Calculations on a (110)-oriented cubic intermetallic TaWMo2 surface in Fm-3m, No. 225 (9.0-Å-thick slab) with DFT-PBE yield a work function φ of 4.57 eV.